r2SCAN run on Al5Se8 (space group #216) finished: volume = 21.9 Å³/atom
r2SCAN run on Mn3Ni (space group #115) finished: formation energy = -0.12 eV/atom
r2SCAN run on Sc32MnSb31 (space group #229) finished: volume = 23.6 Å³/atom
r2SCAN run on CaCo2Si2 (space group #139) finished: volume = 14.7 Å³/atom
r2SCAN+rVV10 run on BiScTe3 (space group #11), elements: metals finished: energy of the cheapest swap of two unlike atoms = 0.04 eV
the study of adsorption in HSE06 (starting from r2SCAN's structures) run on SmNbO4 (space group C2/c), (010) surface finished: adsorption energy of OH by HSE06 = 2.24 eV
RPBE run on LiPd6Pt(111) surface (space group #225) finished: adsorption energy of H by RPBE = -0.55 eV, adsorption energy of S by RPBE = -1.69 eV, adsorption energy of H less that of S by RPBE = 1.15 eV
r2SCAN+rVV10 run on Ca6HfO8 (space group Fm-3m) finished: net magnetic moment = 0.00 μB/atom
r2SCAN run on rock salt zirconium mononitride finished: elongation of the equilibrium shape = 1, flatness of the equilibrium shape = 1, share of the equilibrium shape on its main form of face = 92.6 %, mean surface energy of the equilibrium shape = 1.62 J/m², formation energy of a 5 nm particle = -1.759 eV per atom, sphericity of the equilibrium shape = 0.82
r2SCAN+rVV10 run on Rh7TaSe36Cl24 (space group P1) finished: shear modulus = 8 GPa, Young's modulus = 21 GPa
r2SCAN+rVV10 run on CePd2In6Sn (space group #139) (remark: the magnetic order is undecided) finished: largest atomic moment = 0.93 μB, magnetisation = 0.00 T, size of the spin polarisation at Fermi level = 0.00 %, lead of parallel spins over the best other order = -3 meV per magnetic atom
r2SCAN+rVV10 run on MgBeSi2P4(110) surface (space group #82) (remark: from the mean of two faces 0.8 eV apart) finished: semilocal electron affinity = 4.17 eV, semilocal ionisation energy = 5.69 eV
r2SCAN run on SrAl2Sb2O7 (space group #155) finished: bulk modulus = 65 GPa
r2SCAN run on Ba3Pd4P4 (space group Pmmm) finished: volume = 21.7 Å³/atom
HSE06 run on K3Ag3As2 (space group R-3m) finished: net magnetic moment = 0.00 μB/atom
r2SCAN run on Ag16BiMg8Ga7F56 (space group #12) finished: net magnetic moment = 0.00 μB/atom